Calculated properties

compound	space group	system	functional	average nearest-neighbour interatomic distance [Å]	thickness between the outermost atoms [Å]	lattice constant a [Å]	unit cell dimension b [Å]
BaBi2F12	P-1	sheet, 1 layer	r2SCAN+D3(BJ)	2.054	8.234	4.977	4.978